Crystal  Case  Functional  Remark  Result
amorphous HfO₂ surface with an F coverage of 6.7 nm⁻²  reaction Hf* + 4 F* + 2 pyridine(g) → Hf vacancy + HfF4(py)2(g) (py = pyridine) at a top Hf atom (originally bonded to 5 F and 1 O), 1.19 nm² supercell  rev-vdW-DF2//r2SCAN+rVV10  not checked against measurements; one patch of a glass that a learned potential made; the surface is metastable, as it has a lower form  ΔE_rxn per atom removed (overall reaction) 1.40 eV
a-InGaZnO (In:Ga:Zn = 1:2:1)  Ga atom (bonded to 4 O; 3.41 Å from the defect) at interstitial H (charge -1; as a hydroxyl; nearest metals Zn at 2.4 Å, Ga at 2.5 Å, Zn at 2.6 Å, Ga at 2.7 Å and Zn at 2.7 Å)  LAK on r2SCAN geometries  such values missed their lab check; a learned potential made the glass; it may ionize in a larger cell; metals trap two of the electrons, and in HSE06 such forms are almost never as stable as charge +1  NQCC C_Q for Ga-71 21.7 MHz